Calculations on HfRu2Si (space group P4/mmm) with PET-OMAD-S (machine-learned potential) (remark: doubtful: the cell and its end members may not have kept one structure) yield a mixing energy relative to RuSi and RuHf in the Pm-3m structure of -22.55 meV per atom.